PdPtSi2 (P4mm) (under uniaxial strain of +0.5% in the [100] direction) was studied in HSE03, where its average DOS within approximately ±0.2 eV of the Fermi level equals 0.148 states/eV per atom, its total energy per atom referenced to zero strain equals 0.005 meV/atom and its stress along the uniaxial loading direction (positive for tension) equals 0.199 GPa.

Mo5Ti2 (R-3m) was studied in HSE06, where its average DOS within approximately ±0.2 eV of the Fermi level equals 0.618 states/eV per atom.

Within r2SCAN, Mn2Pt5Co (P3m1) (+3% biaxial strain in the (0001) plane) is found to have an average DOS within approximately ±0.2 eV of the Fermi level of 0.720 states/eV per atom, a spin polarization ratio near the Fermi energy of 9.05 % and a largest single-site spin moment (m_max) of 4.008 μ_B.

Sc3Fe2Au (P4/mmm) was studied in PBEsol (remark: doubtful: the average over energy may be far from the value at the Fermi level itself, and can even change the other way), where its average DOS within approximately ±0.2 eV of the Fermi level equals 0.612 states/eV per atom.

ZrAl3-type InPd3 (I4/mmm) (under uniaxial strain of +1.5% in the [001] direction) was studied in HSE06 (remark: doubtful: the average over energy may be far from the value at the Fermi level itself, and can even change the other way), where its average DOS within approximately ±0.2 eV of the Fermi level equals 0.146 states/eV per atom.

tetragonal triuranium silicide (ε_biax = +0.8% in the (100) plane) was studied in HSE06 (remark: doubtful: the average over energy may be far from the value at the Fermi level itself, and can even change the other way), where its average DOS within approximately ±0.2 eV of the Fermi level equals 1.012 states/eV per atom.

Within HSE06, BaGePRu2 (I4mm) is found to have an average DOS within approximately ±0.2 eV of the Fermi level of 0.325 states/eV per atom, a G_Hill of 58.29 GPa, an E_Hill of 139.7 GPa, an elastic constant C11 of 208.8 GPa, an elastic constant C12 of 69.62 GPa and an elastic constant C13 of 39.87 GPa.

AlNiRh (P3m1) was studied in r2SCAN, where its average DOS within approximately ±0.2 eV of the Fermi level equals 0.830 states/eV per atom, its spin polarization ratio near the Fermi energy equals -27.86 % and its largest single-site spin moment (m_max) equals 0.921 μ_B.